According to r²SCAN, the (20-21) face of Lu-Pt-Sn compound LuPtSn in No. 189 has a surface energy γ of 1.26 J/m^2.
At the r²SCAN level, the (102) surface of Cd4SeS3 in I-42m shows a surface energy γ of 0.44 J/m^2.
According to r²SCAN, the (001) surface of Rb2K4O in I4/mmm has a surface energy γ of 0.09 J/m^2.
At the r²SCAN level, the (100) face of manganese cobalt germanide (Mn6Co5Ge) in No. 65 shows a surface energy γ of 2.17 J/m^2.
According to r²SCAN+rVV10, the (001) face of rhenium fluoride (ReF4) in No. 139 has a surface energy γ of 0.35 J/m^2.
At the r²SCAN+rVV10 level, the (011) face of γ-S shows a surface energy γ of 0.13 J/m^2.
According to r²SCAN+rVV10, the (130) face of Sc3GeTe2 in No. 71 has a surface energy γ of 0.75 J/m^2.
At the r²SCAN+rVV10 level, the (111) surface of BiNb3SbTe5 in Fmm2 (remark: may be polar) shows a surface energy γ of 1.02 J/m^2.
At the r²SCAN level, the (0001) surface of Li2Zn2Mo2O9 in P-3c1 (remark: perhaps lowered by a distortion) shows a surface energy γ of 0.58 J/m^2.
According to r²SCAN, the (01-15) face of NaY2RuIrH12 in No. 160 (remark: may be polar) has a surface energy γ of 0.79 J/m^2.
According to r²SCAN, the (211) face of V-W-Tc compound VWTc2 in No. 225 has a surface energy γ of 3.23 J/m^2.
According to r²SCAN+rVV10, the (210) surface of WOCl4 in I4 has a surface energy γ of 0.13 J/m^2.
According to r²SCAN+D4, the (100) surface of SiB2C4SOClF27 in P1 has a surface energy γ of 0.06 J/m^2.
According to r²SCAN, the (100) face of Cu4B4TeSe7 in No. 1 has a surface energy γ of 0.23 J/m^2.
At the r²SCAN level, the (101) face of Hf-Au-Sn compound Hf3Au4Sn4 in No. 121 shows a surface energy γ of 1.33 J/m^2.
According to r²SCAN, the (001) face of scandium tin sulfide (Sc4SnS8) in No. 12 has a surface energy γ of 0.39 J/m^2.
At the r²SCAN level, the (101) face of potassium copper sulfide (KCu4S3) in No. 123 shows a surface energy γ of 0.36 J/m^2.
At the r²SCAN level, the (210) face of Ta-Mo compound TaMo in No. 221 shows a surface energy γ of 3.25 J/m^2.
According to r²SCAN, the (103) face of Ni-Cu-Al compound NiCu2Al6 in No. 139 (without spin polarization) has a surface energy γ of 1.46 J/m^2.
According to r²SCAN, the (10-12) face of ScTi2B4C in No. 194 has a surface energy γ of 3.08 J/m^2.
According to r²SCAN, the (001) face of potassium zinc oxide (K4ZnO3) in No. 9 (remark: perhaps lowered by a distortion) has a surface energy γ of 0.29 J/m^2.
At the r²SCAN+rVV10 level, the (10-10) surface of CsK8Br in P3m1 shows a surface energy γ of 0.14 J/m^2.
According to r²SCAN+rVV10, the (010) face of Ga7AsN8 in No. 36 has a surface energy γ of 0.19 J/m^2.
At the r²SCAN level, the (100) face of strontium vanadium molybdenum oxide (Sr2VMoO6) in No. 225 shows a surface energy γ of 1.33 J/m^2.